DFT (r2SCAN) run on Zr2Pt2GaSb (No. 122), at 2 GPa finished: minimum optical phonon frequency ω_min at the Γ point (imaginary modes negative) = 100.2 cm⁻¹
DFT (r2SCAN) run on BaSrCa2Au4Ag4 (No. 12) finished: enthalpy of formation = -0.56 eV/atom